DFT results

Crystal & Space group & Theory & ΔEf [eV atom⁻¹] \\
\hline
Hg3P2 & P42/nmc & MACE-MPA-0 (machine-learned potential) & 0.23 \\